Computed values

Compound  Symmetry  Case  Theory  Remark  Result
Ga₈TeSe₄S₃  #156  P = 4 GPa  mBEEF  -  calculated smallest direct gap 0.763 eV
Sc5Ga3N8  C222  -  PBEsol  doubtful  mean electron mass 0.38 m_e
GeH₄  #15  -  HSE06  -  onset of strong absorption (10 per μm) 4.067 eV; reflectance at 589 nm 11.64 %; refractive index at 589 nm 2.036; extinction coefficient at 589 nm 0.000; refractive index at 193 nm 1.750; extinction coefficient at 193 nm 1.129
HfZr₂Pt₄Ge₄  #71  -  BEEF-vdW  -  density of states within about 0.4 eV of the Fermi level 0.365 states/eV per atom
Si₄H₈N₂S₂  #15  (100) in-plane biaxial strain of -2%  DD-r²SCANH  -  calculated band gap 5.74 eV
Zr₅In  #65  -  MACE-MPA-0 (machine-learned potential)  -  bulk modulus 92 GPa
Ni₃Co  #194  (0001) in-plane biaxial strain of -2.4%  EAM (force field)  -  energy relative to the unstrained cell 16.65 meV/atom; mean in-plane stress, positive in tension -10.63 GPa
Ti₂V₂SiGe  #107  -  RPA@r²SCAN  -  energy of formation -0.62 eV/atom